Simulation summary

r2SCAN meta-GGA gives TlGaO2 [R32] a heat of formation of -1.6 eV/atom.
r2SCAN meta-GGA gives TaFe$_{2}$Co$_{3}$Sb$_{3}$ [Imm2] a heat of formation of -0.1 eV/atom.
r2SCAN meta-GGA gives Ca$_{3}$Pt$_{2}$ [C2/m] a heat of formation of -0.9 eV/atom.
r2SCAN meta-GGA gives Nb$_{6}$Si$_{2}$O$_{11}$ [P-3m1] a heat of formation of -2.6 eV/atom.